DFT results

With r2SCAN+rVV10, we obtain for C$_{10}$H$_{11}$ClN$_2$OS in P$\bar{1}$ a Bader volume averaged over C sites of 9.5 Å3, a Bader volume averaged over H sites of 5.6 Å3, a Bader volume averaged over O sites of 16.2 Å3, a Bader volume averaged over N sites of 13.7 Å3, a Bader volume averaged over S sites of 31.6 Å3 and a Bader volume averaged over Cl sites of 30.8 Å3. Calculations on Sc$_5$InGa$_2$ in I4/mcm with r²SCAN (remark: metallic, and in good metals electrons carry most of the heat) yield a B/G of 1.47, a longitudinal speed of sound of 5.52 km s⁻¹, a transverse sound velocity of 3.30 km s⁻¹, a mean sound velocity v$_m$ of 3.65 km s⁻¹, a Debye temperature (Θ$_D$) of 389 K and a κ$_{min}$ of 0.86 W/mK. With r²SCAN, we obtain for NaNpWO4(SO4) in C2 an E$_f$ of -2.4 eV per atom. With r2SCAN+rVV10, we obtain for Cs2KTlSb2 in Ibam a Tl 6p orbital occupancy per atom of 1.9, a Sb 5s orbital occupancy per atom of 1.7, a centre of gravity of the occupied Sb 5s states with respect to the top of the valence band of -8.01 eV, a Sb 5p orbital occupancy per atom of 4.1 and a centre of gravity of the occupied Sb 5p states with respect to the top of the valence band of -0.98 eV. With r²SCAN, we obtain for VFeRuGe in F$\bar{4}$3m a total magnetic moment per atom of 0.0 Bohr magnetons per atom. With r²SCAN, we obtain for Rh$_4$Si$_3$As in Pm an imaginary dielectric function ε$_2$ (interband only) at 3 eV of 17 and an imaginary dielectric function ε$_2$ (interband only) at 5 eV of 11. With r²SCAN, we obtain for HfNb$_2$In in Imm2 a DOS at the Fermi level of 1.03 per eV per atom. With r²SCAN, we obtain for Tl2ZnNp3O12 in C2/m a first-neighbor distance r(Np–O) of 1.84 angstrom, a first-neighbor distance r(Zn–O) of 2.04 angstrom and a first-neighbor distance r(Tl–O) of 2.65 angstrom. Calculations on SrAcAlS$_4$ in P2$_1$/m with r2SCAN+rVV10 yield a density-of-states mass of conduction electrons of 0.67 m_0, an effective conduction band density of states (300 K) of 1.4e+19 per cm³, a gap to the next-higher conduction band of 1.20 eV, a valence-band hole effective mass of 0.71 m_0, a hole density-of-states effective mass of 2.0 m_0 and an effective density of states in the valence band at room temperature of 7e+19 per cm³. Calculations on Mn$_2$TiSi in P4/mmm with r²SCAN yield a DOS at the Fermi level of 0.62 per eV per atom. Calculations on Na$_2$AgPbCl$_8$ in P$\bar{1}$ with r2SCAN+rVV10 yield a theoretical E$_g$^dir of 0.71 eV and a theoretical band gap with SOC of 0.69 eV. Calculations on CsAt$_2$F in P4/mmm with r2SCAN + spin-orbit coupling yield an energy separation of the spin-split valence bands of 0.00 meV, a valence-band spin-splitting coefficient α of 0.00 eV Å, a spin splitting of the conduction band of 0.00 meV and a spin-splitting strength α in the conduction band of 0.00 eV Å. With r²SCAN, we obtain for Gd$_2$YIrAu$_2$In$_3$ in Amm2 a Gd 5d orbital occupancy per atom of 2.1, a normalized first moment of the occupied Gd 5d projected density of states about E$_F$ of -2.46 eV, a Gd 4f orbital occupancy per atom of 7.1, a normalized first moment of the occupied Gd 4f projected density of states about E$_F$ of -5.48 eV, an Y 4d orbital occupancy per atom of 2.0 and a normalized first moment of the occupied Y 4d projected density of states about E$_F$ of -2.39 eV. With r²SCAN, we obtain for CeNi9Si4 in I4/mcm an intraband plasma frequency of 2.19 eV, an rms band velocity at the Fermi level of 1.68 ×10⁵ m/s, a ρ$_0$ × λ of 19.1 ×10⁻¹⁶ Ω m², a lowest plasma frequency ω$_p$ of 1.94 eV, a largest principal plasma frequency of 2.60 eV and a product of resistivity and electron mean free path along the most favourable axis of 13.9 ×10⁻¹⁶ Ω m². Calculations on Y3Pt2 in P-3m1 with r²SCAN yield a first-neighbor distance r(Y–Pt) of 2.95 angstrom. With r²SCAN, we obtain for La4Pd10In21 in C2/m a second-order elastic constant C$_{44}$ of 49.0 GPa, a second-order elastic constant C$_{55}$ of 37.7 GPa, a second-order elastic constant C$_{66}$ of 41.9 GPa, a second-order elastic constant C$_{15}$ of 6.8 GPa, a second-order elastic constant C$_{25}$ of -6.6 GPa and a second-order elastic constant C$_{35}$ of -1.5 GPa.